First-principles data

compound & symmetry & case & functional & remark & result \\
\hline
zinc-blende Si$_{0.5}$Ge$_{0.5}$ & F$\bar{4}$3m & oxygen-phosphorus pair ($\mathrm{O_{i}}$–$\mathrm{P_{Ge}}$), an ordered alloy, charge -1, C2v symmetry, local vibrational mode: the highest of 8, an asymmetric Si-O-Si stretch & PBEsol at r²SCAN's lattice & - & harmonic wavenumber (64-site cell, one k-point) 678 cm-1 \\
monoclinic ZrO$_2$ & - & hydrogen-tantalum pair ($\mathrm{H_{i}}$–$\mathrm{Ta_{Zr}}$), charge -1, C1 symmetry, local vibrational mode: the 3rd highest of 3 & r²SCAN & - & harmonic wavenumber 987 cm-1; harmonic wavenumber (¹⁸O in place of ¹⁶O at a nearby O) 982 cm-1 \\
amorphous SiO2 with 4.1 OH per nm² & - & band of the O-H stretch of weakly hydrogen-bonded OH bonded to Si (one mode per cell) at the reacting site after the step O-H* + SiH3(NiPr2) → O-SiH3* + HNiPr2, 1.5 nm² cell & PBEsol & such values missed their lab check in r2SCAN+rVV10; one small patch, and a learned potential made the glass; the product may have lower forms & harmonic wavenumber 3543 cm-1 \\
ZnO & - & substitutional aluminum impurity at the zinc site (AlZn), charge +1, C3v symmetry, local vibrational mode: the 3rd highest of 5, mostly of atoms other than the defect's Al & RPBE at r²SCAN's lattice & its lab check passed, but had no case like this & harmonic wavenumber 655 cm-1 \\
adsorbate-free Si(100) with tilted dimers in a p(2×2) arrangement & - & band of the antisymmetric N-C stretch of CH3 bonded to N (one mode per cell) at the reacting site after the step SiMe3(NMe2) → SiMe3* + NMe2*, supercell cross-section 1.2 nm² & PBEsol & the product may have lower forms & harmonic wavenumber 1193 cm-1 \\
clean Ru(0001) & - & band of the antisymmetric Ru-C stretch of CH bonded to two C and Ru (mixed with the skeletal bend at CH bonded to two C and Ru; 2 modes per cell) at the reacting site after the step RuCp2 → C10H9Ru* + H* (RuCp2 dissociates at a C-H bond of a ring), supercell cross-section 1.0 nm² & PBEsol & such values missed their lab check in r2SCAN+rVV10; the product may have lower forms & harmonic wavenumber (intensity-weighted mean) 412 cm-1 \\
hydroxylated hexagonal La2O3(0001), with 10.0 OH per nm² & - & band of the O-H stretch of OH bonded to three La (one mode per cell) at the reacting site after the step O-H* + O-HfCl3* → (O)2HfCl2* + HCl (earlier: HfCl4 binds at O-H and loses Cl as HCl), 1.2 nm² cell & r²SCAN+rVV10 & such values missed their lab check in r2SCAN+rVV10; one of several forms of this termination; the product may have lower forms & harmonic wavenumber 3805 cm-1; anharmonic wavenumber (Morse estimate) 3619 cm-1; harmonic wavenumber with D in place of H 2770 cm-1 \\
β-Ga$_2$O$_3$ & C2/m & silicon-indium pair (SiGa–InGa), charge +1, at a 6-fold site of Ga and a 4-fold site of Ga, C1 symmetry, local vibrational mode: the highest of 4, mainly a stretch of O-Si & r²SCAN & its lab check passed, but had no case like this & harmonic wavenumber 909 cm-1; harmonic wavenumber (³⁰Si in place of ²⁸Si at the defect's Si) 898 cm-1; harmonic wavenumber (¹⁸O in place of ¹⁶O at an O 1.64 Å from the defect's Si) 886 cm-1 \\
clean Ir(111) & - & band of the skeletal bend at Si bonded to three F and Ir (mixed with the Ir-Si stretch of Si bonded to three F and Ir; the higher in wavenumber of 2 such; one mode per cell) at the reacting site before the step F* + SiF3* → SiF4 (earlier: SiF4 dissociates at its bond to F), supercell cross-section 1.0 nm² & r²SCAN+rVV10 & such values missed their lab check in r2SCAN+rVV10 & harmonic wavenumber 454 cm-1 \\
clean Rh(111) & - & band of the C-H stretch of CH3 bonded to two Rh (the higher in wavenumber of 2 such; one mode per cell) at the reacting site after the step AlMe3 → AlMe2* + Me*, supercell cross-section 1.0 nm² & rev-vdW-DF2 & such values missed their lab check in r2SCAN+rVV10; the product may have lower forms & harmonic wavenumber 2909 cm-1 \\
C-type Y$_2$O$_3$ & - & silicon-aluminum pair (SiY–AlY), charge +1, C1 symmetry, local vibrational mode: the highest of 5, mainly a stretch of O-Si & r²SCAN & its lab check passed, but had no case like this & harmonic wavenumber 831 cm-1; harmonic wavenumber (³⁰Si in place of ²⁸Si at the defect's Si) 819 cm-1; harmonic wavenumber (¹⁸O in place of ¹⁶O at an O 1.66 Å from the defect's Si) 812 cm-1 \\
zinc-blende BAs & - & carbon-carbon pair (CAs–CAs), charge 0, Cs symmetry, local vibrational mode: the 3rd highest of 12 found about its light atoms & HSE06 at r²SCAN's lattice & the structure may be metastable in r2SCAN; further local modes may be missing & harmonic wavenumber (64-site cell, one k-point) 912 cm-1 \\
clean Mo(110) & - & band of the Mo-C stretch of CH3 bonded to Mo and Si (mixed with the skeletal bend at Si bonded to three C and three Mo; one mode per cell) at the reacting site before the step F* + SiMe3* → SiMe3F (earlier: SiMe3F dissociates at its bond to F), supercell cross-section 1.1 nm² & r²SCAN+rVV10 & such values missed their lab check in r2SCAN+rVV10 & harmonic wavenumber 336 cm-1; harmonic wavenumber with D in place of H 293 cm-1 \\
alpha-Al2O3 & R-3c & C on Al's site next to F on O's site, charge +3, C1 symmetry, local vibrational mode: the 3rd highest of 3, mostly of atoms other than the defect's C and F & PBEsol at r²SCAN's lattice & its lab check passed, but had no case like this & harmonic wavenumber 1033 cm-1 \\
zinc-blende AlAs & F-43m & Be on Al's site next to interstitial H, charge 0, C3v symmetry, local vibrational mode: the highest of 5, mainly a stretch of As-H & r²SCAN & - & harmonic wavenumber 2113 cm-1; harmonic wavenumber (64-site cell, one k-point) 2105 cm-1; harmonic wavenumber (D in place of the defect's H) 1503 cm-1 \\
β-Si3N4(10-10) with 4.5 NH2 and 4.5 NH per nm² & - & band of the rock of CH3 bonded to Si (mixed with the antisymmetric Si-C stretch of CH3 bonded to Si; motion of the slab's own bonds; the 3rd highest in wavenumber of 3 such; 2 modes per cell) at the reacting site after the step N-H* + SiMe3(NMe2) → N-SiMe3* + HNMe2, 1.3 nm² cell & HSE06-D3(BJ) & such values missed their lab check in r2SCAN+rVV10; the product may have lower forms; less sure, as it couples to atoms that were held & harmonic wavenumber (intensity-weighted mean) 669 cm-1 \\
bare Al(111) & - & band of the Al-N stretch of N bonded to Al and two C (mixed with the symmetric N-C stretch of CH3 bonded to N; one mode per cell) at the reacting site after the step SiMe3(NMe2) → SiMe3* + NMe2*, 1.1 nm² cell & rev-vdW-DF2 & such values missed their lab check in r2SCAN+rVV10; the product may have lower forms & harmonic wavenumber 566 cm-1 \\
wurtzite GaN & P63mc & B on Ga's site next to P on N's site, charge 0, Cs symmetry, local vibrational mode: the highest of 7 & PBEsol at r²SCAN's lattice & - & harmonic wavenumber 826 cm-1 \\
bixbyite In$_2$O$_3$ & Ia$\bar{3}$ & vacancy-silicon pair (VIn–SiIn), charge -2, C1 symmetry, local vibrational mode: the 2nd highest of 4 & HSE06 at r²SCAN's lattice & its lab check passed, but had no case like this & harmonic wavenumber 866 cm-1 \\
2H-WSe$_2$ & - & chlorine-chlorine pair (ClSe–ClSe), 2H polytype, at the measured lattice, charge -1, C2v but nearly D3h symmetry, local vibrational mode: the only one, in a phonon gap & PBEsol & its lab check passed, but had no case like this & harmonic wavenumber 157 cm-1 \\
AlN & - & calcium-boron pair (CaAl–BAl), charge 0, Cs symmetry, local vibrational mode: the highest of 2, mainly a stretch of N-B & HSE06 at r²SCAN's lattice & - & harmonic wavenumber 1173 cm-1 \\
diamond-cubic Ge & Fd-3m & C on Ge's site next to N on Ge's site, at the measured lattice, charge -3, C1 symmetry, local vibrational mode: the 3rd highest of 5, mainly a stretch of Ge-N & RPBE & - & harmonic wavenumber (64-site cell, one k-point) 486 cm-1 \\
HfO$_2$ & Pca2$_1$ & oxygen-titanium pair ($\mathrm{O_{i}}$–$\mathrm{Ti_{Hf}}$), charge +2, at a 3-fold site of O, C1 symmetry, local vibrational mode: the 2nd highest of 2, mainly a stretch of O-O & HSE06 at r²SCAN's lattice & its lab check passed, but had no case like this & harmonic wavenumber 987 cm-1 \\
α-quartz GeO$_2$ & - & substitutional silicon impurity at the germanium site (SiGe), charge 0, C2 symmetry, local vibrational mode: the 7th highest of 10, in a phonon gap & r²SCAN & its lab check passed, but had no case like this; may lie within the host's longitudinal optical band & harmonic wavenumber 635 cm-1; harmonic wavenumber (³⁰Si in place of ²⁸Si at the defect's Si) 629 cm-1 \\
amorphous InGaZnO$_4$ with 6.9 OH/nm² & - & band of the Si-O stretch of O bonded to Ga and Si (mixed with the Ga-O stretch of O bonded to Ga and Si; one mode per cell) at the reacting site before the step O-H* + O-SiH3* → (O)2SiH2* + H2 (earlier: SiH3(NiPr2) binds at O-H and loses NiPr2 as HNiPr2), supercell cross-section 1.2 nm² & rev-vdW-DF2 & such values missed their lab check in r2SCAN+rVV10; one small patch, and a learned potential made the glass & harmonic wavenumber 968 cm-1 \\
4H-SiC & - & substitutional vanadium impurity at the silicon site adjacent to a substitutional magnesium impurity at the silicon site, 4H polytype, charge -1, Cs symmetry, local vibrational mode: the 2nd highest of 5, mostly of atoms other than the defect's Mg, in a phonon gap & RPBE at r²SCAN's lattice & its lab check passed, but had no case like this; the structure may be metastable in r2SCAN & harmonic wavenumber 704 cm-1 \\